DFT results

1. tetragonal Hf<sub>2</sub>Ta<sub>5</sub>Pd (P4/mmm, #123): DFT-PBEsol logarithmic average phonon frequency ω<sub>log</sub> 12.8 meV, clean-limit London penetration depth 48 nm, coherence length ξ of the defect-free superconductor 78 nm, spread of SC gap Δ(k) over the FS 46 %, λ⟨ω²⟩ 150 meV²
2. orthorhombic SrLu<sub>2</sub>Al<sub>2</sub>O<sub>7</sub> (Ima2, #46): r²SCAN, of the electrons alone, at long wavelengths refractive index (RI) 1.779, Δn 0.012
3. monoclinic AuBrCl<sub>2</sub> (C2/m, #12): DFT-HSE06 calculated minimum direct energy gap 2.04 eV
4. B2 PdBe (Pm-3m, #221): DFT-r2SCAN net spin moment 0.00 μB per atom
5. orthorhombic lithium digermanate (Ccc2, #37): DFT-r2SCAN mass per unit volume 3.52 g/cm^3, decomposition energy ΔE<sub>d</sub> (compound minus competing phases) 26 meV per atom, cohesion energy 4.79 eV/atom
6. CsPbF3 (R3c): the Bethe-Salpeter equation (on r²SCAN's bands) BSE binding energy of the lowest singlet exciton 0.721 eV, energy of the first bright exciton relative to the lowest singlet exciton 0.000 meV, total oscillator strength density of the lowest-lying bright exciton 5.03 per nm³, f<sub>osc</sub> (first bright exciton, optimal polarization) 7.5 per nm³, singlet–triplet exchange splitting of the lowest exciton 404.8 meV
7. Ni3PbBiSe2 (R-3m): DFT-r2SCAN atomic volume 18.8 Å3/atom
8. monoclinic In(TeO<sub>3</sub>)F (P2<sub>1</sub>/c, #14): r²SCAN+rVV10 mass per unit volume 5.99 g/cm^3, decomposition energy ΔE<sub>d</sub> (compound minus competing phases) -13 meV per atom, cohesion energy 4.20 eV/atom
9. monoclinic YCuCdP<sub>2</sub> (P2<sub>1</sub>/m, #11): r²SCAN+rVV10 atomic volume 19.0 Å3/atom
10. cubic Ba<sub>2</sub>TaNbO<sub>6</sub> (Fm-3m, #225): DFT-r2SCAN (remark: the magnetic order is undecided) largest atomic magnetic moment 0.17 Bohr magnetons, μ_0M_s 0.00 T, magnitude of the spin polarization at the Fermi level 0.0 %, E(lowest non-FM order) − E(FM) -1 meV per magnetic atom
11. hexagonal ZrTaN<sub>2</sub> (P6<sub>3</sub>/mmc, #194): DFT-r2SCAN minimum ħω_p over polarizations 4.32 eV, solar absorptivity of a planar surface 38 %, −Re(ε)/Im(ε) at a wavelength of 633 nm 0.35, reflectance R at λ = 633 nm 66 %, daylight transmission through a film of thickness 10 nm 22 %
12. thallous fluoride-I (P4/nmm, #129): DFT-HSE06 calculated minimum direct energy gap 3.98 eV, calculated band gap with SOC 3.65 eV
13. orthorhombic K<sub>2</sub>AgInP<sub>2</sub> (Ibam, #72): DFT-HSE06 calculated minimum direct energy gap 2.19 eV
14. trigonal YBiCI<sub>2</sub> (P3m1, #156): r²SCAN+D4 net spin moment 0.00 μB per atom
15. trigonal Tl<sub>2</sub>ThCl<sub>6</sub> (P-3m1, #164): r²SCAN+rVV10 E<sub>form</sub> -1.96 eV/atom
16. hexagonal scandium monoselenide (P6<sub>3</sub>/mmc, #194): DFT-r2SCAN phonon-limited resistivity at 300 K along the most conductive direction (r2SCAN) 23.30 μΩ-cm, r2SCAN electrical resistivity anisotropy ratio (max/min) 1.93, phonon-limited resistivity at 77 K from the Ziman formula (r2SCAN) 4.77 μΩ-cm, temperature coefficient of resistivity (TCR) due to electron-phonon scattering at 300 K, calculated with r2SCAN 0.37 % per K, Drude relaxation time at 300 K (r2SCAN) 11.1 fs, r2SCAN plasma frequency 3.59 eV
17. alpha-chromium oxide hydroxide (R3m, #160): DFT-HSE06 calculated VBM–CBM gap 4.84 eV; vs measured: CrO(OH) (phase not stated): optical gap = 3.0 eV (n-type inner layer of passive film on Cr, pH 8.5 buffer, photocurrent spectroscopy)
18. orthorhombic Al<sub>3</sub>AsSe<sub>2</sub>S (Amm2, #38): r²SCAN+rVV10 mass per unit volume 3.48 g/cm^3, decomposition energy ΔE<sub>d</sub> (compound minus competing phases) 17 meV per atom, cohesion energy 4.18 eV/atom
19. tetragonal LaCuAl<sub>4</sub>Ge<sub>2</sub> (P4/mmm, #123): DFT-PBEsol atomic volume 18.5 Å3/atom
20. CdI2-type titanium(IV) telluride: DFT-PBEsol logarithmic average phonon frequency ω<sub>log</sub> 14.5 meV, clean-limit London penetration depth 66 nm, coherence length ξ of the defect-free superconductor 4549 nm, λ⟨ω²⟩ 117 meV²
21. TlHCl2 (I4/mcm): DFT-r2SCAN calculated minimum direct energy gap 3.32 eV
22. KAsH2 (P21/m): r²SCAN+rVV10 mass per unit volume 2.34 g/cm^3, decomposition energy ΔE<sub>d</sub> (compound minus competing phases) 3 meV per atom, cohesion energy 2.46 eV/atom
23. monoclinic SrMgZn<sub>4</sub>P<sub>4</sub> (P2/m, #10): DFT-PBEsol E<sub>form</sub> -0.53 eV/atom
24. Li2Hg2GeTe5 (P1): r²SCAN with spin-orbit coupling spin-orbit split-off energy Δ<sub>SO</sub> (r2SCAN) 0.766 eV, r2SCAN spin splitting at the valence band maximum 7 meV, r2SCAN-calculated Rashba SOC parameter α of the VB edge 0.38 eV Å, uniaxial share of the spin texture around the valence band maximum, calculated with r2SCAN 93 %, overall uniaxial spin fraction at the valence band maximum in r²SCAN 77 %